Simulation summary

| Crystal | Symmetry | Theory | Result |
|---|---|---|---|
| Co5LuP3 | Pnma | r2SCAN meta-GGA | formation energy -0.78 eV per atom |
| K6CoS4 | P63mc | r2SCAN+rVV10 | largest spin moment within a sphere 2.40 μB; mean spin splitting in the top 1 eV of filled states 0.001 eV; mean spin splitting in the bottom 1 eV of empty states 0.001 eV; best other order less best altermagnet 0.1 meV per magnetic atom |